Calculated properties

Q: What does r2SCAN ΔSCF on HSE06 geometries give for an added Se atom (bonded to 2 Si at 2.27 to 2.29 Å and 1 Al at 2.38 Å; 1.4 Å into the amorphous Si3N4 from the interface at the metal face (0001) of Al0.25Ga0.75N) at an N dangling bond (backed by two Si and one Al) with Se in place of the N (charge 0; 1.4 Å into the amorphous Si3N4 from the interface at the metal face (0001) of Al0.25Ga0.75N) in a stack of Si3N4/Al0.25Ga0.75N structure with polar interfaces (remark: atoms' shifts narrowly missed their lab check; one small model of the interface)?
A: The Se 3d binding energy relative to gas-phase H2Se (solid referenced to the Al0.25Ga0.75N valence band maximum, gas to the vacuum level) is -9.48 eV.